Simulation summary

When Bi2CaTe4 (R-3m) is calculated with r²SCAN, of the electrons alone, at long wavelengths, the birefringence is 0.652 and the refractive index is 3.724. When the (10-11) face of As2Mg2Sr (P-3m1) is calculated with r²SCAN+rVV10, the surface energy is 0.67 J/m2. We ran r²SCAN+U with the gap of HSE06, with independent particles on AsLiNiO4 (Imma) and found that its film's extinction coefficient k at 248 nm is 0.02 and its film's refractive index n at 248 nm is 2.26. When Cd3SiO5 (tricadmium silicate) (P4/nmm) is calculated with r2SCAN, the bulk modulus is 140 GPa. When BaCd4Ge2 (P42/mnm) is calculated with r2SCAN, the volume is 24.4 Å³/atom. We ran r2SCAN on IrSe2Th3 (C2/m) and found that its net moment is 0.00 μB/atom. When CsTe3YZn (Cmcm) is calculated with strained cells' stresses (r²SCAN+rVV10), the longitudinal modulus, as AMSET was given it is 42 GPa. When PtTeICl (P21/m) is calculated with r²SCAN+rVV10, the lattice thermal conductivity along a at 300 K by the Boltzmann equation in r2SCAN is 2.42 W/(m K), the lattice thermal conductivity along b at 300 K by the Boltzmann equation in r2SCAN is 3.70 W/(m K), the lattice thermal conductivity along c at 300 K by the Boltzmann equation in r2SCAN is 0.99 W/(m K), the free path beyond which half of the heat is carried at 300 K by the Boltzmann equation in r2SCAN is 11.3 nm, the mean lattice thermal conductivity with one isotope of each element at 300 K by the Boltzmann equation in r2SCAN is 2.36 W/(m K) and the share of the heat-carrying phonons' scattering that is by four-phonon collisions at 300 K by the Boltzmann equation in r2SCAN is 12.0 %.